Computed values

According to transition-state theory on rev-vdW-DF2//r2SCAN+rVV10, the reaction [C6H5O]* + MoCl5 → Cl* + [C6H5O]MoCl4* at a full inhibitor layer of phenol (bound by phenol → C6H5O* + ½ H2; 2.6 per nm²) on bare Mo(110) (1.54 nm² cell, gas at 10 Pa) (remark: not checked against measurements; each molecule is taken to wait as the bound ion; the adsorbed precursor is ionized, so this holds only at about one per cell; the product can fall back, so it assumes a further step that takes 1 s; with estimated vibrations) has a log10 of the net rate per site in s⁻¹ at 250 °C, ignoring competing reactions of -11.4, a log10 of the net rate per site in s⁻¹ at 400 °C, ignoring competing reactions of -12.0 and a log10 of the net rate per site in s⁻¹ at 550 °C, ignoring competing reactions of -12.4.